First-principles data

We ran r2SCAN on a C vacancy near the interface of SiO₂ on the polar faces of 4H-SiC (model 3) (0.7 Å inside 4H-SiC from interface 2, where its C face (000-1) meets SiO₂, site bonded to 4 Si) (remark: one site in one model; the defect moves or rebonds away from this site; includes a wider rearrangement of the stack; not converged with the cell's size; the same calculation in HSE06 missed its lab check) and found that its effective correlation energy U_eff at charge state +1 is -3.55 eV.